Calculated properties

Formula  Symmetry  Theory  Remark  Result
ThFe4B(10-11) surface  P6/mmm, No. 191  r2SCAN meta-GGA  -  surface formation energy 2.15 J m⁻²
monoclinic wolframite ScNbO4(110) surface  -  r2SCAN meta-GGA  -  surface formation energy 1.24 J m⁻²
MgRh2P  Pnma, No. 62  r2SCAN meta-GGA  -  bulk modulus K 165 GPa
fluorite-type PtAl2(110) surface  -  r2SCAN meta-GGA  -  work function φ 4.58 eV
SrIr2O6  P-31m, No. 162  r2SCAN meta-GGA  the magnetic order is undecided  maximum on-site magnetic moment 0.72 Bohr magnetons; μ0M 0.00 T
ZnMoN2(10-13) surface  P6_3mc, No. 186  r2SCAN meta-GGA  -  surface formation energy 2.22 J m⁻²
Ca(OH)Cl  P6_3mc, No. 186  r2SCAN meta-GGA  -  calculated energy band gap 6.12 eV
CF4(10-1) surface  C2/c, No. 15  r²SCAN+rVV10  -  ionization energy 10.81 eV